diffusion Monte Carlo on cohesion (with LDA's fixed nodes, against r2SCAN+rVV10) gives (BrF5)(ClF5) (Cm) a correction by diffusion Monte Carlo to the cohesive energy of -0.27 eV per atom.